Ti4Co (I4/m) by PBEsol+DMFT -> largest long-lived d-shell local moment in the paramagnetic state 0.208 μ_B, max. d-shell μ_inst 1.669 μ_B, mass enhancement m*/m 1.242
Mn3Fe2Co (Cmm2) by PBEsol+DMFT -> largest long-lived d-shell local moment in the paramagnetic state 1.691 μ_B, max. d-shell μ_inst 2.547 μ_B
(111)-oriented Co3Pd surface (Pm-3m), 4.1 Å thin film by PBEsol+DMFT -> largest long-lived d-shell local moment in the paramagnetic state 1.595 μ_B, max. d-shell μ_inst 1.871 μ_B, mass enhancement m*/m 5.471
(10-10)-oriented ZrNbMn4 surface (P-3m1), 4.2 Å thin film by PBEsol+DMFT -> largest long-lived d-shell local moment in the paramagnetic state 3.737 μ_B, max. d-shell μ_inst 3.844 μ_B
Ti6PdBi (Pm-3), neutral vacant Pd site (Va_Pd), 32-atom supercell by PBEsol+DMFT -> largest long-lived d-shell local moment in the paramagnetic state 0.248 μ_B, max. d-shell μ_inst 1.704 μ_B
alpha-FeSi2 by PBEsol+DMFT -> largest long-lived d-shell local moment in the paramagnetic state 0.180 μ_B, max. d-shell μ_inst 1.572 μ_B, mass enhancement m*/m 1.341
Mn3Fe4 (I4/mmm) by PBEsol+DMFT -> largest long-lived d-shell local moment in the paramagnetic state 2.194 μ_B, max. d-shell μ_inst 2.829 μ_B
(110)-oriented bcc Fe surface, 7.9 Å thin film by PBEsol+DMFT -> largest long-lived d-shell local moment in the paramagnetic state 2.150 μ_B, max. d-shell μ_inst 2.552 μ_B
Pt2Sn3 (P6_3/mmc), Fe-on-Pt substitution (Fe_Pt), 25% Fe-doped by PBEsol+DMFT -> largest long-lived d-shell local moment in the paramagnetic state 1.317 μ_B, max. d-shell μ_inst 2.059 μ_B
MoCoGa (F-43m), V substituting for Mo, 1 in 8 by PBEsol+DMFT -> largest long-lived d-shell local moment in the paramagnetic state 0.092 μ_B, max. d-shell μ_inst 1.901 μ_B
SrCoSeO6 (P312) by PBEsol+DMFT -> largest long-lived d-shell local moment in the paramagnetic state 0.977 μ_B, max. d-shell μ_inst 1.537 μ_B
CsCl-type CoGa, Ca-on-Ga substitution (Ca_Ga), 25% Ca-doped by PBEsol+DMFT -> largest long-lived d-shell local moment in the paramagnetic state 0.124 μ_B, max. d-shell μ_inst 1.363 μ_B
L10 VIr (P4/mmm), Ni-on-Ir substitution (Ni_Ir), substituted fraction x = 1/16 by PBEsol+DMFT -> largest long-lived d-shell local moment in the paramagnetic state 0.313 μ_B, max. d-shell μ_inst 1.872 μ_B
YCoSb2 (P4/nmm), neutral vacant Y site (Va_Y), 32-atom supercell by PBEsol+DMFT -> largest long-lived d-shell local moment in the paramagnetic state 0.539 μ_B, max. d-shell μ_inst 1.448 μ_B
Ti9Ge2Te16 (C2/m), middle pair by PBEsol+DMFT -> largest long-lived d-shell local moment in the paramagnetic state 0.116 μ_B, max. d-shell μ_inst 1.563 μ_B
ScRuPtSn (I-4m2) by PBEsol+DMFT -> largest long-lived d-shell local moment in the paramagnetic state 0.058 μ_B, max. d-shell μ_inst 1.426 μ_B, mass enhancement m*/m 1.084
La3RhAg2In3 (P31m) by PBEsol+DMFT -> largest long-lived d-shell local moment in the paramagnetic state 0.051 μ_B, max. d-shell μ_inst 1.190 μ_B
La2Ni4AgP3 (P-4m2) by PBEsol+DMFT -> largest long-lived d-shell local moment in the paramagnetic state 0.064 μ_B, max. d-shell μ_inst 0.993 μ_B
Ti2ZrMoSe8 (C2/m), isolated sheet, 2-layer-thick film by PBEsol+DMFT -> largest long-lived d-shell local moment in the paramagnetic state 1.242 μ_B, max. d-shell μ_inst 2.123 μ_B
CoPt5 (Amm2) by PBEsol+DMFT -> largest long-lived d-shell local moment in the paramagnetic state 1.753 μ_B, max. d-shell μ_inst 1.977 μ_B
Ti4CrCN4 (R3m), Pb-on-Ti substitution (Pb_Ti) (site 2 of 4), substituted fraction x = 1/16 by PBEsol+DMFT -> largest long-lived d-shell local moment in the paramagnetic state 2.414 μ_B, max. d-shell μ_inst 2.760 μ_B
(010)-oriented PdNi3 surface (C2/m), 5.2 Å thin film by PBEsol+DMFT -> largest long-lived d-shell local moment in the paramagnetic state 0.829 μ_B, max. d-shell μ_inst 1.040 μ_B, mass enhancement m*/m 3.724
WCo2Pt (I-4m2) by PBEsol+DMFT -> largest long-lived d-shell local moment in the paramagnetic state 0.557 μ_B, max. d-shell μ_inst 1.525 μ_B, mass enhancement m*/m 1.674
MgNi2O4 (Cmcm) by PBEsol+DMFT -> largest long-lived d-shell local moment in the paramagnetic state 0.840 μ_B, max. d-shell μ_inst 1.413 μ_B